Simulation summary

At the r2SCAN level, an extra Mo atom in amorphous Sc2O3 (charge +5, mean over cells' lowest sites) (remark: this method missed its lab check; a learned potential made the glass) shows a nearest-neighbour distance from Mo of 1.89 Å.